Simulation summary

low-density a-InGaZnO4 model with ρ = 5.53 g·cm⁻³, Zn atom (bonded to 4 O and 1 H; to 5 O without the defect; 1.77 Å from the defect) at an O vacancy holding one H (charge +1; as H on metal; the missing O was bonded to 1 In, 1 Ga and 1 Zn; nearest metals Ga at 1.7 Å, Zn at 2.0 Å, In at 2.3 Å, Ga at 2.8 Å and Ga at 3.3 Å) | DFT-r2SCAN (remark: such values missed their lab check; a learned potential made the glass; includes a lasting rearrangement of the glass) | zinc-67 quadrupolar coupling C_Q 18.0 MHz | EFG asymmetry parameter η 0.33